{"compound": "B grain-boundary diffusion in fcc Rh along the Σ5 (310)[001] symmetric tilt boundary", "method": "RPBE", "remark": "the same calculation in r2SCAN missed its lab check", "E_m(B_i) along [001] [eV]": 1.05, "E_m(B_i) along [1-30] [eV]": 0.89}